Computed values

Q: What does rev-vdW-DF2 give for adsorbed CH3C(C)O on Ni(111)?
A: The shortest C–Ni bond length between adsorbate and surface is 1.84 Å, the shortest O–Ni bond length between adsorbate and surface is 2.00 Å, the longest C–C bond in the adsorbed species is 1.49 Å, the d_C–H of the adsorbed species is 1.10 Å and the d_C–O of the adsorbed species is 1.28 Å.